Calculations on N6 Nb1 Ta5 [No. 8] with r2SCAN meta-GGA yield a volume of 11 Å³ per atom.